Computed values

When a Ga–Ga defect pair ($\mathrm{Ga_{As}}$–$\mathrm{Ga_{As}}$) in ZB GaAs (charge 0, spin 1, about Cs symmetry, nucleus: As with 4 Ga at 2.45 to 2.47 Å, 3.91 Å from the atom with the most spin) is calculated with PBEsol on HSE06 geometries (remark: the ground state is unsure; not a gapped ground state in this method), the C$_{Q}$(⁷⁵As) is 17.1 MHz and the local spin population from Voronoi analysis is 0.108 electrons.